r2SCAN+D4 predicts that Cd1 Te3 Zn2 [Imm2, #44] has a volume of 30 Å³/atom.